Computed values

TM gives rhombohedral BiY2Te in R-3m, rhombohedral a DOS within ~0.4 eV of E_F of 0.425 states/eV per atom.
BEEF-vdW predicts that monoclinic SnPTe3 in Pm, monoclinic (ordered, space group Pm, 67% unlike pairs) has a DOS within ~0.4 eV of E_F of 0.360 states/eV per atom.
HISS predicts that trigonal CuNi2Sc3 in P-3m1, trigonal ((0001) in-plane biaxial strain of -0.8%) has a DOS within ~0.4 eV of E_F of 0.497 states/eV per atom, a strain-induced change in total energy of 1.160 meV/atom and an average in-plane stress (tensile positive) of -1.414 GPa.
r2SCAN+SOC predicts that orthorhombic In2Co in Fddd, orthorhombic (ε_[001] = -1.5%, uniaxial) (remark: doubtful: the average over energy may be far from the value at the Fermi level itself, and can even change the other way) has a DOS within ~0.4 eV of E_F of 0.859 states/eV per atom.
DFT-r2SCAN gives orthorhombic Ta2HfC in Amm2, orthorhombic a DOS within ~0.4 eV of E_F of 0.413 states/eV per atom and a relative energy vs. the Cmmm ordering with 67% heteroatomic pairs of 141.6 meV/atom.
r2SCAN+D3(BJ) predicts that monoclinic TiWSSe3 in C2/m, monoclinic (1 GPa) has a DOS within ~0.4 eV of E_F of 0.499 states/eV per atom.
BLYP gives PdNi4Cu4In3 in P3m1 a DOS within ~0.4 eV of E_F of 0.516 states/eV per atom.
optPBE-vdW gives rhombohedral Zr6O3N in R3, rhombohedral a DOS within ~0.4 eV of E_F of 0.414 states/eV per atom.
DFT (LDA) predicts that orthorhombic V3C in Pnma, orthorhombic has a DOS within ~0.4 eV of E_F of 0.820 states/eV per atom.
DFT (LDA) gives tetragonal Pd5Ni7Ti2Sc2 in I-42m, tetragonal a DOS within ~0.4 eV of E_F of 0.794 states/eV per atom.
DFT-PBEsol predicts that orthorhombic FeLuSi in Pnma, orthorhombic (in the ScFeSi lattice) has a DOS within ~0.4 eV of E_F of 0.897 states/eV per atom.
BEEF-vdW gives trigonal WV3Si2C6 in P3m1, trigonal a DOS within ~0.4 eV of E_F of 0.556 states/eV per atom.
GFN1-xTB (tight binding) gives trigonal Si9C7 in P3m1, trigonal (8 GPa) a DOS within ~0.4 eV of E_F of 0.190 states/eV per atom.
rev-vdW-DF2 predicts that monoclinic Sn2MoHfSe8 in C2/m, monoclinic (-2.25% biaxial (010) strain at constant perpendicular cell length) has a DOS within ~0.4 eV of E_F of 0.495 states/eV per atom, a maximum site-projected spin moment of 0.001 Bohr magnetons, a strain-induced change in total energy of 7.652 meV/atom and an average in-plane stress (tensile positive) of -2.299 GPa.
DFT-r2SCAN gives orthorhombic W2ZrNbC4 in Imma, orthorhombic (ordered, space group Imma, 62% unlike pairs) a DOS within ~0.4 eV of E_F of 0.376 states/eV per atom and an energy difference ΔE with respect to the P2/m ordered configuration of 57.33 meV/atom.
AM05 predicts that monoclinic PbMn16Ge in C2/m, monoclinic has a DOS within ~0.4 eV of E_F of 1.228 states/eV per atom.
mBEEF predicts that orthorhombic TaSe5 in Cmcm, orthorhombic ((100) in-plane biaxial strain of +1%) has a DOS within ~0.4 eV of E_F of 0.310 states/eV per atom.
DFT-HSE06 predicts that D8m W5Si3 ((110) in-plane biaxial strain of +1.6%) has a DOS within ~0.4 eV of E_F of 0.464 states/eV per atom, a strain-induced change in total energy of 12.02 meV/atom and an average in-plane stress (tensile positive) of 8.060 GPa.
DFT-PBEsol gives cubic Ir4Fe11Mn in Pm-3m, cubic (+1.6% biaxial (001) strain at constant perpendicular cell length) a DOS within ~0.4 eV of E_F of 0.955 states/eV per atom, a DOS spin polarization near E_F of 9.47 %, a maximum site-projected spin moment of 2.679 Bohr magnetons, a strain-induced change in total energy of 7.999 meV/atom and an average in-plane stress (tensile positive) of 6.905 GPa.
r2SCAN+SOC gives monoclinic Ga6Pt2Mo2Nb in Cm, monoclinic (in the NbMo2Pt2Al6 lattice) a DOS within ~0.4 eV of E_F of 0.549 states/eV per atom.
N12 gives Sc6AlN7 in I4/mmm (at 1.5 GPa) a DOS within ~0.4 eV of E_F of 0.035 states/eV per atom.
HSE03 predicts that CaCuP in Amm2 has a DOS within ~0.4 eV of E_F of 0.161 states/eV per atom.
DFT-r2SCAN predicts that monoclinic ordered Y2HfAs2.5P0.5 in Cm, monoclinic (ε_[010] = -1.2%, uniaxial) has a DOS within ~0.4 eV of E_F of 0.264 states/eV per atom, a strain-induced change in total energy of 1.522 meV/atom and a uniaxial stress (+ tensile, − compressive) of -1.795 GPa.
DFT-r2SCAN predicts that monoclinic ordered Hf0.25Ti0.75Se2 in C2/m, monoclinic has a DOS within ~0.4 eV of E_F of 0.195 states/eV per atom.
DFT-PBEsol predicts that hexagonal GaVCu2O4 in P-6m2, hexagonal has a DOS within ~0.4 eV of E_F of 0.301 states/eV per atom, a DOS spin polarization near E_F of 77.05 % and a maximum site-projected spin moment of 1.523 Bohr magnetons.
DFT (LDA) gives tetragonal Cr5B3 in I4/mcm, tetragonal ((001) in-plane biaxial strain of -1.5%) a DOS within ~0.4 eV of E_F of 0.805 states/eV per atom.
rev-vdW-DF2 gives Hf3TiS4Se4 in P-3m1 a DOS within ~0.4 eV of E_F of 0.194 states/eV per atom.
optPBE-vdW gives ZrTiPt10P2 in I4/mmm a DOS within ~0.4 eV of E_F of 0.531 states/eV per atom.
r2SCAN-L gives tetragonal TiW3Zr2C6 in P4mm, tetragonal (+2% biaxial (100) strain at constant perpendicular cell length) a DOS within ~0.4 eV of E_F of 0.397 states/eV per atom.
r2SCAN+rVV10 gives monoclinic Ni6PtCoSi8 in Pm, monoclinic a DOS within ~0.4 eV of E_F of 0.265 states/eV per atom.
DFT-PBEsol gives hexagonal PdCuRu10 in P-6m2, hexagonal (remark: doubtful) a DOS within ~0.4 eV of E_F of 0.875 states/eV per atom.
optB88-vdW gives TiVRh in P2/c (at 20 GPa) a DOS within ~0.4 eV of E_F of 0.948 states/eV per atom.